Within HSE06-D3//r²SCAN+rVV10, N<sub>2</sub>O on rutile TiO<sub>2</sub>(110) with a chlorinated surface of 2.6 terminal and 2.6 bridging Cl per nm² (intact molecule, surface coverage 0.87 nm^-2) (remark: not checked against measurements; depends on the slab's thickness) is found to have an adsorption energy (negative if bound) of -0.57 eV.